Simulation summary

Calculations on CO on Ni-terminated δ-Ni2Si(100), indexed with b < a < c with optB88-vdW//rev-vdW-DF2 (remark: the same calculation in rev-vdW-DF2 missed its lab check on binding energies) yield a harmonic Gibbs free energy of adsorption at 10 Pa and 200 °C of -0.65 eV, a harmonic Gibbs free energy of adsorption at 10 Pa and 300 °C of -0.43 eV and a harmonic Gibbs free energy of adsorption at 10 Pa and 400 °C of -0.20 eV.
With RPBE//rev-vdW-DF2, we obtain for the reaction AlHCl2* → AlCl2* + H* on Al/Sc-terminated Al3Sc(111) (remark: this method puts whole depositions too far uphill) a reaction energy with each species adsorbed separately of -0.35 eV.
Calculations on an O2_i molecule in a-In-Ga-Zn-O at an In:Ga:Zn atomic ratio of 1:3:2 (site by a void, relaxed structure for q = 0: triplet O2, zero metal coordination on each O) with DFT-r2SCAN (remark: a learned potential made the glass; not checked against measurements, and a related check on crystals missed; one site in one model) yield an effective electron correlation energy (U) of 0.25 eV.
Calculations on a Zn atom (neighbours O at 1.93, 1.94 and 2.02 Å; H at 1.56 Å; nearest metal Zn at 2.75 Å; 1.56 Å from the defect) at an O vacancy holding one H (charge -1; as H on metal; the missing O was bonded to 3 In and 1 Zn; nearest metals In at 1.8 Å, In at 2.0 Å, Zn at 2.1 Å, In at 3.2 Å and In at 3.4 Å) in amorphous In-Zn oxide (In:Zn = 2:1) with LAK on r2SCAN geometries (remark: such values missed their lab check; a learned potential made the glass; it may ionize in a larger cell; metals trap two of the electrons, and in HSE06 such forms are almost never as stable as charge +1; includes a lasting rearrangement of the glass) yield a ⁶⁷Zn C_Q of 21.5 MHz and an electric-field-gradient (EFG) asymmetry η of 0.50.
Calculations on a Zn atom (bonded to 4 O; 3.63 Å from the defect) at interstitial H (charge -1; as H on metal; nearest metals Ga at 1.6 Å, Ga at 2.3 Å, Zn at 2.6 Å, Zn at 3.1 Å and Zn at 3.3 Å) in amorphous In-Ga-Zn oxide (In:Ga:Zn = 1:3:6) with DFT-r2SCAN (remark: such values missed their lab check; a learned potential made the glass; usually not the lowest form at this charge) yield a ⁶⁷Zn C_Q of -16.7 MHz and an electric-field-gradient (EFG) asymmetry η of 0.28.
With B2GP-PLYP-D3(BJ)//ωB97X-D3(BJ), we obtain for gaseous CClBr2 (name: dibromochloromethyl radical) (remark: not checked against measurements) an ionization energy without geometry relaxation of 8.17 eV, an electron affinity (vertical) of 0.89 eV, an AEA of 2.16 eV and a negative-ion vertical detachment energy of 3.17 eV.
Calculations on an O atom (neighbours Ga at 1.93 Å (which has 5 O), Zn at 1.94 Å (4 O), Zn at 2.13 Å (5 O), In at 2.16 Å (6 O)) in amorphous InGaZnO4 (defect-free, quenched sample 6, 1 eV broadening, energy scale calibrated to ZnO's measured peak) with LAK with a full core hole on r2SCAN geometries (remark: such values missed their lab check; a learned potential made the glass) yield an oxygen K-edge XAS onset (0.25 Mb cross-section threshold) of 532.15 eV, a normalized first moment of the O K-edge XAS spectrum over 528–548 eV of 538.81 eV, a position of the 1st of 3 absorption peaks at the O K edge of 534.5 eV, an absorption peak position E_peak at the O K edge (peak 2 of 3) of 539.9 eV and a position of the 3rd of 3 oxygen K-edge X-ray absorption peaks of 543.4 eV.
With transition-state theory on PBEsol, we obtain for a single Rh adatom at a B step (with a triangular microfacet) of Ru(0001) (remark: the same calculation in r2SCAN+rVV10 missed its lab check on barriers) a single-path hop rate of a step-attached adatom along the step foot at 25 °C of 160 s⁻¹, a single-path hop rate of a step-attached adatom along the step foot at 100 °C of 16000 s⁻¹, a single-path hop rate of a step-attached adatom along the step foot at 250 °C of 2.9e+06 s⁻¹ and a single-path hop rate of a step-attached adatom along the step foot at 400 °C of 5.3e+07 s⁻¹.